Calculated properties

Task: estimate the r2SCAN result for intermetallic LaCu<sub>6</sub>In<sub>6</sub> (Immm).
Answer: volume 18.0 Å³ per atom

Task: estimate the r2SCAN result for intermetallic ScZrNi (Pnma).
Answer: Sc 3d orbital occupancy per atom 1.8, E<sub>F</sub>-referenced center of mass of the occupied Sc 3d partial DOS -1.58 eV, Zr 4d orbital occupancy per atom 3.3, E<sub>F</sub>-referenced center of mass of the occupied Zr 4d partial DOS -1.85 eV, Ni 3d orbital occupancy per atom 8.8 and E<sub>F</sub>-referenced center of mass of the occupied Ni 3d partial DOS -2.37 eV

Task: estimate the r2SCAN result for the lanthanum platinum oxide La<sub>4</sub>PtO<sub>7</sub> (C2/m).
Answer: La 5d orbital occupancy per atom 1.2, normalized first moment of the occupied La 5d projected density of states about the VBM -3.05 eV, La 4f orbital occupancy per atom 0.2, normalized first moment of the occupied La 4f projected density of states about the VBM -2.17 eV, Pt 5d orbital occupancy per atom 8.2 and normalized first moment of the occupied Pt 5d projected density of states about the VBM -2.81 eV

Task: estimate the r²SCAN+rVV10 result for the sodium protactinium uranium telluride Na<sub>3</sub>PaU<sub>2</sub>Te<sub>6</sub> (C2/m).
Answer: volume 31.9 Å³ per atom